Calculated properties

According to r²SCAN+rVV10, ZrVO4F (C2/m, no. 12) has a computed widest DOS gap near the Fermi level EF of 3.062 eV and a computed energy gap between occupied and unoccupied states of 3.062 eV.
According to EV93, cobalt replacing iron (site 2 of 2) in HFeO2 (P1, no. 1) (1 in 16) has a computed widest DOS gap near the Fermi level EF of 0.433 eV and a computed energy gap between occupied and unoccupied states of 0.433 eV.
According to PBEsol, antimony replacing tellurium in Cu2ZnSiSe2Te2 (C2, no. 5) (1 in 12) has a computed widest DOS gap near the Fermi level EF of 0.274 eV and a computed energy gap between occupied and unoccupied states of 0.000 eV.
According to HSE06, the neutral aluminum vacancy (site 5 of 6) in GaAl6Sb7 (R3m, no. 160) (42-atom cell) (remark: doubtful: a hybrid seldom loses a moment, so this one has probably kept a false state from its start) has a computed widest DOS gap near the Fermi level EF of 0.460 eV, a computed energy gap between occupied and unoccupied states of 0.000 eV, a net spin magnetization integrated over the cell of 0.000 μ_B and a largest single-site spin moment (m_max) of 0.001 μ_B.